Simulation summary

Formula & Symmetry & Case & Theory & WF [eV] \\
\hline
Ru$_{2}$ZnSn & Fm$\bar{3}$m & (110) surface plane & PBEsol & 4.71 \\
MoGa$_{2}$ & Cmcm & (151) surface plane & r2SCAN & 4.48 \\
Pd$_{5}$B$_{2}$ & P$\bar{3}$m1 & (10$\bar{1}$0) surface plane & r2SCAN & 4.84 \\
L10 NbIr & - & (201) surface plane & PBEsol & 4.46 \\
Zr4BN & Imma & (101) surface & PBEsol & 4.21 \\
La$_{3}$Lu$_{3}$MoSn$_{2}$ & P$\bar{6}$2m & (10$\bar{1}$0) surface plane & r2SCAN & 2.82 \\
Hf20TlC16Sb8 & P-3m1 & (0001) surface & r2SCAN+rVV10 & 3.63 \\
NaZr$_{3}$O$_{2}$N$_{2}$ & R$\bar{3}$m & (0001) surface plane & PBEsol & 2.77 \\
antiperovskite Ni$_{3}$InN & - & (111) surface plane, non-spin-polarized & r2SCAN+rVV10 & 4.94 \\
PtAlSi & Cmce & (210) surface plane & r2SCAN & 4.84 \\
CaAu$_{2}$Ge$_{2}$ & I4/mmm & (101) surface plane & r2SCAN & 3.53 \\
VSb$_{2}$I$_{2}$ & R$\bar{3}$m & (0001) surface plane & r2SCAN+rVV10 & 3.76 \\